{"formula": "tetragonal Al6 As5 P1", "sg": "P-4m2, no. 115", "case": "neutral vacancy on the Al sublattice (V_{Al}) (site 3 of 3), supercell size: 48 atoms", "xc": "PBEsol+D3", "computed energy of the lowest unoccupied state relative to the highest occupied state [eV]": 0.000}
{"formula": "trigonal Po1 Tl2", "sg": "P3, no. 143", "xc": "DFT-LDA", "computed energy of the lowest unoccupied state relative to the highest occupied state [eV]": 0.000}
{"formula": "tetragonal Pt1 S1", "sg": "P42/m, no. 84", "case": "Co substituting for Pt (Co_{Pt}) (site 3 of 3), 6.25% Co doping", "xc": "GGA-PBEsol", "computed energy of the lowest unoccupied state relative to the highest occupied state [eV]": 0.141}
{"formula": "orthorhombic Ba1 O6 Pb1 Ti2", "sg": "Amm2, no. 38", "case": "neutral vacancy on the Ti sublattice (V_{Ti}), supercell size: 30 atoms", "xc": "HSE", "computed energy of the lowest unoccupied state relative to the highest occupied state [eV]": 1.308}